formula  symmetry  method  static dielectric constant
LiNbWO6  R3  r²SCAN  39.8